Within DFT-r2SCAN, a Zn atom (bonded to 4 O; 2.40 Å from the defect) at interstitial H (charge -1; as a hydroxyl; nearest metals Zn at 2.4 Å, Ga at 2.5 Å, Ga at 2.5 Å, Ga at 2.6 Å and Zn at 3.3 Å) in amorphous InGaZnO_x (In/Ga/Zn molar ratio 2/1/3) (remark: not checked against measurements; a learned potential made the glass; metals trap two of the electrons, and in HSE06 such forms are almost never as stable as charge +1; includes a lasting rearrangement of the glass; without the cell's charged background, about 0.2 eV higher per unit of positive charge; with the core hole its sign may differ) is found to have an initial-state Zn 1s binding-energy shift (relative to its element's mean in the defect-free film) of 0.18 eV and an initial-state Zn 1s binding-energy shift (relative to the same atom without the defect) of 0.24 eV.

Within DFT-r2SCAN, a Zn atom (bonded to 4 O; 3.25 Å from the defect) at an O vacancy (charge +2; the missing O was bonded to 4 Zn; nearest metals Zn at 1.7 Å, Zn at 2.4 Å, Zn at 2.7 Å, Zn at 2.9 Å and In at 3.1 Å) in amorphous In-Zn oxide (In:Zn = 1:5) (remark: not checked against measurements; a learned potential made the glass; includes a lasting rearrangement of the glass; without the cell's charged background, about 0.2 eV higher per unit of positive charge; with the core hole its sign may differ) is found to have an initial-state Zn 1s binding-energy shift (relative to its element's mean in the defect-free film) of 0.05 eV and an initial-state Zn 1s binding-energy shift (relative to the same atom without the defect) of -0.18 eV.